{"compound": "ordered Si0.875Ge0.125", "space_group": "Cm", "method": "r²SCAN", "mixing energy relative to Si and Ge in the P63/mmc structure [meV/atom]": 4.566}
{"compound": "ordered Si0.375Ge0.625", "space_group": "Cm", "method": "PET-OMat-S (machine-learned potential)", "mixing energy relative to Si and Ge in the P63/mmc structure [meV/atom]": 22.97}